Calculated properties

Ta2Nb3In [P4/mmm]; r²SCAN; mean atomic volume: 18.6 Å^3/atom
Nb2Co3Rh3 [Pmmm]; r²SCAN; unscreened Drude plasma energy: 4.20 eV; lowest unscreened intraband plasma energy over electric-field directions: 3.55 eV; position of the lowest plasmon resonance: 9.83 eV; solar absorptance of an opaque sample: 38 %; T_lum (film thickness 10 nm): 8 %; bandwidth of hyperbolic dispersion: 0.00 eV
V2CrMn [F-43m]; r²SCAN; closest V–Cr contact distance: 2.56 angstrom; closest V–Mn contact distance: 2.56 angstrom; shortest V–V distance: 2.56 angstrom
MgHg4S5 [P3m1]; r²SCAN+rVV10; B0: 61 GPa
BaCuZn2 [Cmcm]; r²SCAN; formation energy: -0.19 eV per atom
Ba2CdS2I2 [I4/mmm]; r²SCAN+rVV10; closest Cd–S contact distance: 2.55 angstrom; closest Ba–S contact distance: 3.24 angstrom; closest Cd–I contact distance: 3.26 angstrom
YFeNiGe2 [I-4m2]; r²SCAN (remark: metallic, and in good metals electrons carry most of the heat); Pugh's ratio B/G: 2.12; P-wave velocity VP: 5.18 km s⁻¹; transverse speed of sound: 2.79 km s⁻¹; average speed of sound: 3.11 km s⁻¹; T_Debye: 366 K; minimum phonon thermal conductivity: 0.93 W/(m K)
LaCoAl [C2/m]; r²SCAN; single-crystal elastic constant C44: 50.7 GPa; single-crystal elastic constant C55: 26.8 GPa; single-crystal elastic constant C66: 59.9 GPa; single-crystal elastic constant C15: 5.1 GPa; single-crystal elastic constant C25: 4.3 GPa; single-crystal elastic constant C35: -33.8 GPa
Ba3Pt3Ga8 [Immm]; r²SCAN; single-crystal elastic constant C44: 25.2 GPa; single-crystal elastic constant C55: 37.0 GPa; single-crystal elastic constant C66: 31.6 GPa
TiV3(PO4)6 [R3]; r²SCAN+U shifted to the HSE06 gap; calculated blueshift of the absorption onset from the bandgap: 0.01 eV; direct absorption edge (α = 10 μm⁻¹): 3.29 eV; direct absorption coefficient at 589 nm: 5.9 per μm; limiting efficiency of a 0.5-micrometre-thick solar cell based on the direct absorption spectrum: 14.1 %
NaCm2F8 [C2/m]; r²SCAN; formation energy: -3.69 eV per atom
Ca(SH)Cl [C2/m]; r²SCAN+rVV10; zz component of the Cl electric-field-gradient tensor in its principal axis system: -1.43 ×10²¹ V/m²; EFG asymmetry parameter η at the Cl site: 0.87; magnitude of e²qQ/h at the Cl site: 2.82 MHz; highest pure quadrupole resonance frequency of chlorine: 1.58 MHz
Li3CaP2 [Immm]; r²SCAN; formation energy: -0.93 eV per atom
Sr3Mn2WO9 [P-3m1]; r²SCAN+U; logarithmic volume derivative of the magnetic moment: 0.29; bulk modulus (K): 158 GPa
Rb4Ge3B6O17 [Cc]; r²SCAN; calculated energy gap: 4.75 eV
Mg2Rh2In3 [C2/m]; r²SCAN; abs. cross section per particle volume (small sphere in water, 400–700 nm): 18 μm²/μm³; abs. cross section per particle volume (small sphere in water, 700–1350 nm): 6.1 μm²/μm³
C2H8Mn2N2Se2 [Pbca]; r²SCAN+rVV10; magnitude of e²qQ/h at the Mn site: 14.1 MHz; highest pure quadrupole resonance frequency of manganese: 4.06 MHz; zz component of the C electric-field-gradient tensor in its principal axis system: 2.53 ×10²¹ V/m²; EFG asymmetry parameter η at the C site: 0.33; zz component of the Se electric-field-gradient tensor in its principal axis system: 1.97 ×10²¹ V/m²; EFG asymmetry parameter η at the Se site: 0.80
VMnIr6 [P4/mmm]; r²SCAN; magnitude of e²qQ/h at the Mn site: 7.36 MHz; highest pure quadrupole resonance frequency of manganese: 2.21 MHz
Cs4CuSb2Br12 [C2/m]; r²SCAN+U+rVV10; calculated energy gap: 0.00 eV
La3AcCu2O8 [P4mm]; r²SCAN shifted to the HSE06 gap; n∞: 2.28; optical dielectric constant: 5.22; n at 589 nm: 2.52; birefringence in the long-wavelength limit: 0.428; optical anisotropy Δn (589 nm): 0.693; direct absorption edge (α = 1 μm⁻¹): 2.65 eV
In2AlAs3 [I-4m2]; r²SCAN+rVV10 shifted to the HSE06 gap; calculated blueshift of the absorption onset from the bandgap: 0.09 eV; direct absorption edge (α = 10 μm⁻¹): 2.49 eV; direct absorption coefficient at 589 nm: 5.7 per μm; limiting efficiency of a 0.5-micrometre-thick solar cell based on the direct absorption spectrum: 29.8 %
SrNi3Pd4O12 [Im-3]; r²SCAN+U; ε2^inter(0.5 eV): 3.1; ε2^inter(0.75 eV): 5.3; ε2^inter(1 eV): 6.5; ε2^inter(1.25 eV): 11; ε2^inter(1.5 eV): 12; ε2^inter(2 eV): 12
DyMo2SbO9 [C2/c], 121Sb Mössbauer parameters; r²SCAN; Sb IS vs. InSb: -3.77 mm/s; Mössbauer quadrupole coupling of antimony: 17.48 mm/s; zz component of the Sb electric-field-gradient tensor in its principal axis system: -39.9 ×10²¹ V/m²; EFG asymmetry parameter η at the Sb site: 0.06
Mg3Cu7Zn2 [R-3m]; r²SCAN; average Bader charge of Mg: 1.57 e; average Bader charge of Cu: -0.60 e; average Bader charge of Zn: -0.26 e
Mn2GaN [P63/mmc]; r²SCAN; real part of the dielectric function at 633 nm: -0.43; Im(ε) at 633 nm: 20
LaCrO4Cl [C2/m]; r²SCAN; 3p orbital population per Cl atom (occupied states): 5.4; occupied Cl 3p band centre relative to the VBM: -0.89 eV; 2p orbital population per O atom (occupied states): 4.6; occupied O 2p band centre relative to the VBM: -2.87 eV
K2BaGeO4 [I-4]; r²SCAN; formation energy: -2.13 eV per atom
Ba2AcIrO6 [C2/m]; r²SCAN; magnitude of the Ir spin magnetic moment with spin-orbit coupling: 0.74 μB
Mn3RhN antiperovskite; r²SCAN; magnetic moment per atom: 0.00 μB per atom
CsYCuBr6 [P1]; r²SCAN+U+rVV10; Cu magnetic moment: 0.48 μB
GdPdIn [P-62m]; r²SCAN; bare plasma frequency ωpl: 3.77 eV; vF,rms: 4.84 ×10⁵ m/s; ρλ: 18.3 ×10⁻¹⁶ Ω m²; minimum plasma frequency: 3.20 eV; maximum plasma energy ħω_p: 4.70 eV; ρλ along the most favorable axis: 11.7 ×10⁻¹⁶ Ω m²
KTlH2Cl4 [I422]; r²SCAN; VB1–VB2 splitting: 0.96 eV